DFT results

According to revPBE, a monoclinic Si2GeN4(010) slab in P2_1/m (t_film = 4.4 Å) (remark: doubtful: it includes the strain energy of another functional's geometry) has a surface energy of 2.30 J/m².
At the DFT (r2SCAN) level, a neutral zinc antisite on the copper site (Zn_Cu) in tetragonal CuZnS2 in P-4m2 (32-atom cell, chemical potentials of the pure elements) shows a formation enthalpy of -1.39 eV.